Calculated properties

IrCuAl2 in Cmme was studied in r2SCAN, where its principal EFG component V_zz at the Cu site equals -1.65 ×10²¹ V/m², its EFG asymmetry (Cu) equals 0.96, its abs(C_Q) for Cu equals 8.79 MHz and its maximum copper nuclear quadrupole resonance (NQR) frequency equals 5.02 MHz.